formula	system	theory	remark	result
the Nb adatom on Al-terminated D022 Al3Nb(103)	ideal cut, lowest-energy termination	RPBE	the same calculation in r2SCAN missed its lab check on pure metals' adatoms; its lowest form is Nb on Al's site plus Al adatom; uses lower magnetic states in which it wasn't relaxed; this ideal face wouldn't be stable in equilibrium	migration barrier (along [010]) 1.18 eV; activation energy of diffusion, formation plus migration (along [010], stoichiometric crystal at 300 °C) 2.31 eV; saddle-point energy relative to the unreconstructed defect (along [010]) 0.88 eV
gaseous BMe2(NEt2)	name: (diethylamino)dimethylborane	ωB97M-V without VV10//ωB97X-D3(BJ)	-	dipole moment 1.35 D
the Mo vacancy on Mo/Si-terminated A15 Mo3Si(100)	ideal cut, lowest-energy termination	RPBE + transition-state theory with r2SCAN vibrations	the same calculation in r2SCAN missed its lab check on pure metals' adatoms	log10 of the defect's own diffusion coefficient in cm²/s at 300 °C (along the faster of two perpendicular surface axes) -13.5; log10 of the surface mass-transport diffusivity δD in cm³/s at 100 °C (along the faster of two perpendicular surface axes, stoichiometric crystal) -37.5; log10 of the surface mass-transport diffusivity δD in cm³/s at 300 °C (along the faster of two perpendicular surface axes, stoichiometric crystal) -27.1; log10 of the surface mass-transport diffusivity δD in cm³/s at 400 °C (along the faster of two perpendicular surface axes, stoichiometric crystal) -24.2
amorphous WO3 with 4.1 OH per nm² (a model of tungsten's native oxide)	tetrakis(ethylmethylamido)hafnium adsorbed, 1.46 nm² cell	transition-state theory on rev-vdW-DF2//r2SCAN+rVV10	not checked against measurements; one patch of a glass that a learned potential made	Arrhenius activation energy of molecular desorption (250 °C) 1.41 eV; log10 of the rate constant of molecular desorption in s⁻¹ (150 °C) 5.2; log10 of the rate constant of molecular desorption in s⁻¹ (250 °C) 8.4; log10 of the rate constant of molecular desorption in s⁻¹ (350 °C) 10.6; log10 of the rate constant of molecular desorption in s⁻¹ (450 °C) 12.1
a-InGaZnO (In:Ga:Zn = 1:3:2)	O atom (bonded to 1 In, 1 Ga and 1 Zn; 2.94 Å from the defect) at an O vacancy holding one H (charge -1; as H on metal; the missing O was bonded to 2 In, 1 Ga and 1 Zn; nearest metals Ga at 1.8 Å, In at 1.9 Å, Zn at 2.6 Å, In at 3.0 Å and Ga at 3.6 Å)	LAK on r2SCAN geometries	such values missed their lab check; a learned potential made the glass; it may ionize in a larger cell; metals trap two of the electrons, and in HSE06 such forms are almost never as stable as charge +1	quadrupole coupling C_Q of ¹⁷O 4.62 MHz
freestanding (111)-oriented HfO2 thin film 8 cation layers thick, cut from the ferroelectric orthorhombic Pca2_1 phase	polarization along c, H2O adsorbed on both sides, 4 per side per 45 Å² surface cell	PBEsol on r2SCAN+rVV10 geometries	not checked against measurements; some molecules are loosely bound and turn easily; sensitive to the arrangement of H	vacuum level at the polarization's positive face minus that at its negative face -2.82 eV
wurtzite AlN co-doped with Ca (8.33% of cation sites) and Ti (8.33% of cation sites)	(0001) film, in-plane biaxial strain +3%, a single quasi-random Al40Ca4Ti4N48 configuration	r2SCAN+rVV10	-	mean Born effective charge of N (perpendicular to c) -2.63 e; mean Born effective charge of N (along c) -2.85 e
CsCl-type nickel monoaluminide	cadmium on the aluminum site (Cd_Al)	DFT (PBEsol)	not checked against measurements	relaxation volume 5.9 Å³; slope of the formation energy with tensile biaxial strain in the (001) plane -44 meV/%; slope of the formation energy with tensile strain under uniaxial stress along [100] -13 meV/%
low-density a-InGaZnO4 model with ρ = 5.53 g·cm⁻³	O atom (bonded to 1 In, 1 Ga and 2 Zn; 3.02 Å from the defect) at an O vacancy (charge 0; the missing O was bonded to 1 Ga and 3 Zn; nearest metals Zn at 1.7 Å, Ga at 1.8 Å, Zn at 2.2 Å, Zn at 3.3 Å and Zn at 3.5 Å)	HSE06 on r2SCAN geometries	such values missed their lab check; a learned potential made the glass	quadrupole coupling C_Q of ¹⁷O -1.39 MHz
reaction Al(CH3CH(CH2)CH3)3I* → Al(CH3CH(CH2)CH3)2I* + CH3CH(CH2)CH3* on Al-terminated γ-TiAl(110)	-	optB88-vdW//rev-vdW-DF2	this method puts whole depositions too far uphill	reaction energy (each species adsorbed separately) -0.16 eV
HCOO* dissociation to HCO* + O* at the (111) surface of molybdenum	-	r2SCAN+rVV10//rev-vdW-DF2	the same calculation in rev-vdW-DF2 missed its lab check	activation barrier from the adsorbed reactant 0.85 eV
gas-phase formation of W(SiH3)Cl4 and HCl from WCl5 and SiH4 by silylation	-	transition-state theory with Eckart tunneling on ωB97M-V//ωB97X-D3(BJ)	not checked against measurements; strong spin-orbit coupling is left out	log10 of the rate constant in cm³ molecule⁻¹ s⁻¹ (100 °C, high-pressure limit) -29.1; log10 of the rate constant in cm³ molecule⁻¹ s⁻¹ (200 °C, high-pressure limit) -25.6; log10 of the rate constant in cm³ molecule⁻¹ s⁻¹ (300 °C, high-pressure limit) -23.3; log10 of the rate constant in cm³ molecule⁻¹ s⁻¹ (400 °C, high-pressure limit) -21.7